DFT results

Sn2KRbO3 in R-3m, No. 166 / HSE06@PBE / computed band gap 1.62 eV
ReMoV2S8, freestanding sheet, uniaxial ΔL/L0 = +3% along the in-plane direction orthogonal to a shortest lattice vector / GGA-PBEsol / near-Fermi-level density of states (DOS, window half-width ≈ 0.2 eV) 0.330 states/eV per atom